Calculated properties

According to r²SCAN+rVV10, a surface Ta atom (bonded to 5 N, and to O of the adsorbate; 0.6 Å below the adsorbate-free surface's top heavy atom) beside reacted acetic acid (split into C2H3O (on Ta) and OH (on Ta)) on distorted cubic TaN(100) without adsorbates (θ = 0.65 nm⁻²) (remark: the thin slab distorts; the surface is metastable, as it has a lower form; other products may be lower) has a smallest bonded Ta–N distance of 2.15 Å, a max. Ta-N bond distance of 2.32 Å and a d(Ta–O_ads) of 2.13 Å.